DFT results

Formula	System	Theory	Remark	Result
isolated P⁰–Nb⁰ atom pair	most stable electronic state found, E = 0 for the dissociated atoms	scalar-relativistic MP2	not checked against measurements	V(r = 0.6 Å) 664.2 eV; V(r = 0.7 Å) 409.6 eV; V(r = 0.8 Å) 264.1 eV; V(r = 0.9 Å) 171.0 eV; V(r = 1 Å) 109.4 eV; V(r = 1.1 Å) 69.36 eV
isolated Al⁰–Fe⁰ atom pair	most stable electronic state found, E = 0 for the dissociated atoms	scalar-relativistic r2SCAN	not checked against measurements	V(r = 0.15 Å) 11427.5 eV; V(r = 0.2 Å) 6529.0 eV; V(r = 0.25 Å) 4157.4 eV; V(r = 0.3 Å) 2762.0 eV; V(r = 0.35 Å) 1859.6 eV; V(r = 0.4 Å) 1292.0 eV
an isolated pair of neutral V and Ba atoms	lowest electronic state found, relative to the separate atoms	scalar-relativistic LDA	not checked against measurements	V(r = 0.3 Å) 8022.1 eV; V(r = 0.35 Å) 5418.9 eV; V(r = 0.4 Å) 3820.8 eV; V(r = 0.45 Å) 2759.8 eV; V(r = 0.5 Å) 1995.0 eV; V(r = 0.6 Å) 1077.1 eV
an isolated pair of neutral N and Mg atoms	lowest electronic state found, relative to the separate atoms	scalar-relativistic PBE0	not checked against measurements	V(r = 0.7 Å) 81.57 eV; V(r = 0.8 Å) 52.34 eV; V(r = 0.9 Å) 35.16 eV; V(r = 1 Å) 24.04 eV; V(r = 1.1 Å) 16.26 eV; V(r = 1.2 Å) 10.68 eV
isolated Ni⁰–Hg⁰ atom pair	most stable electronic state found, E = 0 for the dissociated atoms	scalar-relativistic Hartree-Fock	not checked against measurements	V(r = 2.4 Å) 1.211 eV
isolated V⁰–Pb⁰ atom pair	most stable electronic state found, E = 0 for the dissociated atoms	scalar-relativistic Hartree-Fock	not checked against measurements	V(r = 0.3 Å) 10496.2 eV; V(r = 0.35 Å) 7006.1 eV; V(r = 0.4 Å) 4787.5 eV; V(r = 0.45 Å) 3387.1 eV; V(r = 0.5 Å) 2468.9 eV; V(r = 0.6 Å) 1370.9 eV
isolated O⁰–Ar⁰ atom pair	most stable electronic state found, E = 0 for the dissociated atoms	scalar-relativistic ωB97M-V	not checked against measurements	V(r = 2.4 Å) 0.176 eV; V(r = 2.6 Å) 0.060 eV; V(r = 2.8 Å) 0.012 eV
isolated Sc⁰–Cr⁰ atom pair	most stable electronic state found, E = 0 for the dissociated atoms	scalar-relativistic Hartree-Fock	not checked against measurements	V(r = 1.8 Å) 4.954 eV; V(r = 2 Å) 3.189 eV
isolated Rb⁰–Bi⁰ atom pair	most stable electronic state found, E = 0 for the dissociated atoms	scalar-relativistic LDA	not checked against measurements	V(r = 0.35 Å) 10414.1 eV; V(r = 0.4 Å) 7188.4 eV; V(r = 0.45 Å) 5053.0 eV; V(r = 0.5 Å) 3613.6 eV; V(r = 0.6 Å) 1985.8 eV; V(r = 0.7 Å) 1172.9 eV
isolated K⁰–Ag⁰ atom pair	most stable electronic state found, E = 0 for the dissociated atoms	scalar-relativistic PBE0	not checked against measurements	V(r = 0.25 Å) 9333.3 eV; V(r = 0.3 Å) 6232.0 eV; V(r = 0.35 Å) 4230.8 eV; V(r = 0.4 Å) 2956.3 eV; V(r = 0.45 Å) 2136.5 eV; V(r = 0.5 Å) 1584.4 eV
isolated Br⁰–Re⁰ atom pair	most stable electronic state found, E = 0 for the dissociated atoms	scalar-relativistic PBE0	not checked against measurements	V(r = 0.35 Å) 8949.8 eV; V(r = 0.4 Å) 6124.1 eV; V(r = 0.45 Å) 4321.5 eV; V(r = 0.5 Å) 3093.0 eV; V(r = 0.6 Å) 1616.8 eV; V(r = 0.7 Å) 905.7 eV
isolated He⁰–Pd⁰ atom pair	most stable electronic state found, E = 0 for the dissociated atoms	scalar-relativistic PBE0	not checked against measurements	V(r = 0.7 Å) 65.23 eV; V(r = 0.8 Å) 39.00 eV; V(r = 0.9 Å) 23.56 eV; V(r = 1 Å) 14.19 eV; V(r = 1.1 Å) 8.444 eV; V(r = 1.2 Å) 4.949 eV